First-principles data

heterobilayer of SnSSe over GaSe, AbbA BcA stacked, with the SnSSe layer's Se, Sn and S planes in that order going up, site letters run upward, cations lowercase and anions uppercase, layers constrained to equal in-plane lattice constants by optB86b-vdW (remark: not checked against measurements; sensitive to the choice of valence shells) -> interlayer spacing between the facing atomic planes 3.159 Å
HfO2 with the monoclinic P21/c structure and dual cation substitution by Ca (6.25%) and Nb (12.5%), cell and ions relaxed to zero stress, single Hf26Nb4Ca2O64 SQS cell by LDA (remark: not checked against measurements) -> shortest edge of the pseudocubic cell 5.052 Å, middle edge of the pseudocubic cell 5.141 Å, longest edge of the pseudocubic cell 5.209 Å
diamond cubic silicon, substitutional cobalt dopant, net charge +1 e by r²SCAN + T-matrix (remark: not checked against measurements) -> lowest resonant phonon-scattering frequency (sharp or broad, from the scattering phase shifts) 3.4 THz
O on B's site beside O on N's site in free-standing monolayer h-BN by rev-vdW-DF2 (remark: the same atoms are lower as another defect; depends on the cell's size; not checked against measurements) -> binding energy (positive if they attract) (between neutral defects) 5.83 eV
the reaction SiH2I2* → SiHI2* + H* on Si-terminated NbSi2(10-12) precovered with 7.8 CH3O per nm², 1.53 nm² cell by optB88-vdW//rev-vdW-DF2 (remark: not checked against measurements; the surface itself rearranges; it may split as it lands; includes a transfer of charge that depends on the cell, and is probably overstated) -> reaction energy (each species adsorbed separately) 0.35 eV
cubic scandium(III) oxide, zirconium–zirconium complex (Zr_Sc–Zr_Sc), defect charge -2, Sc site with CN = 6, host d(Sc–O) = 2.08–2.16 Å by r2SCAN -> Bader charge of Sc (one atom 3.0 Å from the defect's centre) 1.90 e, Bader charge of O (one atom 3.2 Å from the defect's centre) -1.39 e, Bader charge of Sc (one atom 3.2 Å from the defect's centre) 2.05 e, Bader charge of O (one atom 3.6 Å from the defect's centre) -1.38 e, Bader charge of Sc (one atom 3.6 Å from the defect's centre) 2.02 e, Bader charge of Sc (one atom 3.7 Å from the defect's centre) 2.02 e
Ta(110) with a terrace Br coverage of 0.8 nm⁻², etch step *Ta + *Br → TaBr(g) (the Ta is an adatom, and takes Br from the terrace), simulation cell with a 1.23 nm² cross-section parallel to the surface by r²SCAN+rVV10 (remark: not checked against measurements; a higher saddle may lie on the way) -> activation barrier 0.43 eV
interstitial H near the interface of pseudomorphic In0.5Ga0.5P on GaAs(001), 7.1 Å into the GaAs from interface 1, bonded to 1 As + 1 Ga at charge +1, bonded to 1 Ga at charge -1 by HISS (remark: one site in one model; a metastable level in HSE06; the same calculation in HSE06 missed its lab check) -> transition level above valence band of GaAs (+1/0) 1.43 eV, transition level above valence band of GaAs (0/-1) 0.63 eV